Computed values

Formula  Space group  Functional  Result
Y$_2$LiSi$_2$  #127  r2SCAN  intrinsic resistivity at 300 K 55.4 μΩ-cm
Lu$_4$O$_4$HF$_3$  #6  r2SCAN  ΔE$_f$ -3.71 eV per atom
ordered AlAs$_{0.4}$Sb$_{0.6}$  #160  r2SCAN  lowest zone-centre optic mode frequency (negative when imaginary) 42.54 cm-1; average lattice thermal conductivity at 300 K 37.10 W/(m·K); phonon thermal conductivity perpendicular to the c-axis at 300 K 42.12 W/(m·K); mean κ$_{lat}$ of the monoisotopic crystal at T = 300 K 37.95 W/(m·K)
SrMgAu$_2$  #123  r²SCAN+SOC  computed band-gap energy 0.00 eV